{"formula": "Zn at the Σ9 (221)[1-10] symmetric tilt grain boundary in bcc Mo", "case": "one solute atom per 0.89 nm²", "xc": "RPBE", "remark": "the same calculation in r2SCAN missed its lab check", "segregation energy at the most stable site, relative to a substitutional site in bulk Mo (negative = favorable segregation) [eV]": -0.82}